Relaxed structures from a DFT study of these cases:
- perovskite BaTiO3 with 2 Ca for Ba and 2 Zr for Ti in 8 formula units; one quasi-random cell, stress-free
- perovskite CaZrO3; stress-free

They can include metastable forms, forms that only their symmetry keeps from distorting, and reference structures, such as a clean host or a free molecule. Many lattices were held, and may come from another functional. Learned potentials proposed many of the starting structures, and made any amorphous part.

A crystal, started in the perovskite structure (6 Ba, 2 Ca, 24 O, 6 Ti and 2 Zr atoms), loosely relaxed in PBEsol with the lattice free:
40
Lattice="8.2346 0.0224 0.0049 0.0227 7.9617 -0.0042 0.0051 -0.0042 7.9441" pbc="T T T"
Ba 4.087 3.999 0.042
Ba 8.197 4.031 0.031
O 2.197 6.015 0.039
O 6.278 6.034 0.021
O 2.34 1.947 0.096
O 6.233 2.012 0.083
Ca 3.7 7.83 0.097
O 6.281 0.024 1.941
O 0.132 1.934 1.862
O 0.112 6.031 1.921
Ti 1.937 5.951 1.93
Ti 6.06 5.962 1.938
O 4.232 6.06 1.928
Ti 1.932 1.892 1.957
Ti 6.043 1.915 1.97
O 2.094 4.037 1.983
O 6.209 4.062 1.985
O 2.196 7.957 1.966
O 4.244 1.964 2.053
O 2.043 1.979 3.903
O 6.35 2.013 3.891
Ba 4.062 4.02 3.916
Ba 8.21 4.036 3.91
Ba 8.206 7.937 3.924
O 2.085 6.006 3.993
O 6.225 6.024 3.973
Ba 4.098 7.917 3.95
O 4.163 2.119 5.862
Zr 2.065 1.957 5.99
Zr 6.174 2 5.961
O 2.019 4.06 6.006
O 6.374 4.082 5.969
O 4.249 5.897 5.991
Ti 1.939 6.001 5.96
Ti 6.044 5.988 5.951
O 2.379 7.878 6.047
O 6.208 7.903 6.026
O 0.047 1.788 6.127
O 0.141 6.143 6.054
Ca 7.757 7.906 7.934

A crystal, started in the perovskite structure (6 Ba, 2 Ca, 24 O, 6 Ti and 2 Zr atoms), loosely relaxed in PBEsol with the lattice free:
40
Lattice="8.237 -0.0076 -0.0098 -0.0078 7.9505 -0.003 -0.0098 -0.003 7.9489" pbc="T T T"
O 2.162 5.962 0.027
O 6.484 1.845 0.127
O 2.06 1.872 0.106
Ba 8.192 3.949 0.075
Ba 4.068 3.985 0.063
O 6.291 5.926 0.068
Ca 7.795 7.799 0.147
Ca 3.604 7.918 0.074
O 4.242 1.845 1.843
Ti 6.039 1.948 1.991
Ti 1.906 1.963 2.014
O 2.087 3.925 1.985
O 6.185 3.899 2.007
O 0.094 5.972 1.957
Ti 1.92 5.977 2.034
O 4.212 5.972 1.964
Ti 6.036 5.981 1.97
O 2.139 7.88 1.972
O 6.296 7.854 1.997
O 0.112 1.914 2.118
O 2.246 1.928 3.921
O 6.115 1.882 3.938
O 2.076 5.918 3.949
Ba 4.073 3.994 3.953
Ba 8.162 3.982 3.965
O 6.193 5.917 4.013
Ba 4.059 7.877 3.959
Ba 8.187 7.86 3.99
O 0.029 2.045 5.877
Zr 2.04 1.942 5.996
Zr 6.165 1.901 6.031
O 2.225 4.011 5.988
O 6.136 3.989 6.038
O 0.113 5.846 6.038
Ti 6.032 5.94 6.003
O 2.088 7.823 5.995
Ti 1.91 5.934 6.07
O 4.235 6.05 6.052
O 6.453 7.802 6.077
O 4.149 1.75 6.209

A crystal, started in the perovskite structure (Ba3CaTi3ZrO12), relaxed in PBEsol with the lattice free:
{"group": "Cm", "cell": {"a": 11.271, "b": 11.239, "c": 4.123, "beta": 90.51}, "sites": [["Ba", "2a", 0.4999, 0, 0.0154], ["Ba", "4b", 0.2445, 0.2541, 0.014], ["Ca", "2a", 0.4829, 0.5, 0.1207], ["O", "2a", 0.2482, 0, 0.9917], ["O", "2a", 0.2565, 0.5, 0.9808], ["O", "4b", 0.1151, 0.1278, 0.4622], ["O", "4b", 0.127, 0.3764, 0.4984], ["O", "4b", 0.3749, 0.3782, 0.4779], ["O", "4b", 0.3779, 0.1307, 0.4852], ["O", "4b", 0.496, 0.2562, 0.9741], ["Ti", "2a", 0.2426, 0.5, 0.5374], ["Ti", "4b", 0.492, 0.2574, 0.5371], ["Zr", "2a", 0.2449, 0, 0.5018]]}

A crystal, started in the perovskite structure (Ba3CaTi3ZrO12), relaxed in r2SCAN+rVV10 with the lattice free:
{"group": "Cm", "cell": {"a": 11.31, "b": 11.275, "c": 4.123, "beta": 90.5}, "sites": [["Ba", "2a", 0.0001, 0.5, 0.0135], ["Ba", "4b", 0.2443, 0.2539, 0.0117], ["Ca", "2a", 0.4828, 0.5, 0.1056], ["O", "2a", 0.2461, 0, 0.9928], ["O", "2a", 0.2573, 0.5, 0.9807], ["O", "4b", 0.1151, 0.1278, 0.4671], ["O", "4b", 0.1276, 0.3768, 0.4992], ["O", "4b", 0.3757, 0.3787, 0.4798], ["O", "4b", 0.378, 0.1309, 0.4882], ["O", "4b", 0.4958, 0.2574, 0.9749], ["Ti", "2a", 0.2427, 0.5, 0.5361], ["Ti", "4b", 0.4915, 0.2585, 0.5367], ["Zr", "2a", 0.2446, 0, 0.5015]]}

A crystal, started in the perovskite structure (Ba3CaTi3ZrO12), relaxed in LDA with the lattice free:
{"group": "Cm", "cell": {"a": 11.17, "b": 11.148, "c": 8.11, "beta": 90.24}, "sites": [["Ba", "2a", 0.0027, 0.5, 0.0091], ["Ba", "2a", 0.0043, 0.5, 0.5044], ["Ba", "4b", 0.2443, 0.2541, 0.0052], ["Ba", "4b", 0.2468, 0.2552, 0.5065], ["Ca", "2a", 0.48, 0.5, 0.0513], ["Ca", "2a", 0.4935, 0.5, 0.5611], ["O", "2a", 0.2154, 0, 0.497], ["O", "2a", 0.2558, 0.5, 0.4922], ["O", "2a", 0.2562, 0.5, 0.9921], ["O", "2a", 0.2645, 0, 0.9973], ["O", "4b", 0.003, 0.2335, 0.4885], ["O", "4b", 0.1114, 0.1263, 0.2122], ["O", "4b", 0.1162, 0.1286, 0.7525], ["O", "4b", 0.125, 0.3751, 0.2501], ["O", "4b", 0.1267, 0.3763, 0.7486], ["O", "4b", 0.3729, 0.3783, 0.2376], ["O", "4b", 0.3747, 0.1314, 0.2601], ["O", "4b", 0.376, 0.3784, 0.7415], ["O", "4b", 0.3784, 0.1299, 0.7263], ["O", "4b", 0.4886, 0.2452, 0.9894], ["Ti", "2a", 0.2461, 0.5, 0.7659], ["Ti", "2a", 0.2471, 0.5, 0.2664], ["Ti", "4b", 0.4938, 0.2549, 0.7679], ["Ti", "4b", 0.4944, 0.2567, 0.2664], ["Zr", "2a", 0.2422, 0, 0.2513], ["Zr", "2a", 0.2473, 0, 0.7517]]}
